{"compound": "monoclinic Ba₂BiTaO₆", "system": "(010) surface, t_film = 12.2 Å", "method": "r2SCAN meta-GGA", "surface energy per unit area [J m⁻²]": 0.66}
{"compound": "L12 MgAg₃", "system": "(111) surface, t_film = 9.4 Å", "method": "WC", "remark": "doubtful: it includes the strain energy of another functional's geometry", "surface energy per unit area [J m⁻²]": 0.99}
{"compound": "ZrNbC₂", "space_group": "R3̄m", "system": "(112̄0) surface, t_film = 4.8 Å", "method": "r2SCAN meta-GGA", "surface energy per unit area [J m⁻²]": 3.45}
{"compound": "Li₉Al₄", "space_group": "P1̄", "system": "(100) surface, t_film = 13.0 Å", "method": "PET-MAD-S 1.6 (machine-learned potential)", "surface energy per unit area [J m⁻²]": 0.99}
{"compound": "BaCd₂Sb₂", "space_group": "P3̄m1", "system": "(112̄0) surface, t_film = 7.3 Å", "method": "PBE+D4", "remark": "doubtful: it includes the strain energy of another functional's geometry", "surface energy per unit area [J m⁻²]": 0.57}
{"compound": "2H-LiNbS₂", "system": "(112̄0) surface, t_film = 8.4 Å", "method": "PET-OMat-S (machine-learned potential)", "surface energy per unit area [J m⁻²]": 1.33}
{"compound": "wurtzite ZnSe", "space_group": "P63mc", "system": "(11-20) surface, 7.9 Å film", "method": "PET-OMAD-S+D3(BJ) (machine-learned potential)", "surface energy per unit area [J m⁻²]": 0.62, "experiment": "ZnSe (F-43m): surface energy = 0.6 J/m² ((110) face, fracture energy, fracture experiments)"}
{"compound": "stishovite (SiO2)", "space_group": "P42/mnm", "system": "(110) surface, 14.8 Å film", "method": "non-SCC DFTB (tight binding)", "surface energy per unit area [J m⁻²]": 0.66, "experiment": "SiO2 (amorphous): mean surface energy = 0.26 J/m² (296 K, total surface energy (enthalpy), heat of solution)"}